DFT results

compound  symmetry  system  experimental value  functional  remark  result
holmium(III) nitride  Fm-3m  -  saturation moment per atom 4.6 μB (0 K)  DFT (PBE)  -  net moment 2.02 μB/atom
WMoTe4  P21/m  -  -  optB88-vdW  doubtful: it includes the strain energy of another functional's geometry  energy of formation -0.06 eV/atom
PdCoFe(110) surface  I4mm  3.9 Å film  -  DFT (PBEsol)  -  work function 4.84 eV
Zn$_2$MgTe$_3$(100) surface  Imm2  6.5 Å film  -  DFT-LDA  -  ionization energy 5.57 eV
Sn$_2$Se$_3$S  -  vanadium atom occupying a Sn lattice site (next to 6 Se) in a sheet, 1 in 12  -  DFT (PBEsol)  doubtful  net spin moment of the cell 1 μB
Heusler Co2MnGa  Fm-3m  (110) surface, 8.1 Å film  -  DFT (PBE)  -  work function 4.69 eV
Ga$_2$AlScO$_6$  Cm  -  -  MACE-MPA-0 (machine-learned potential)  -  energy of formation -2.64 eV/atom
Al$_2$Th$_3$  P4/mbm  neutral vacancy on the Th sublattice (V$_\text{Th}$) (6-fold site), 30-atom cell, Th-rich  -  DFT (r2SCAN)  -  defect formation energy 2.79 eV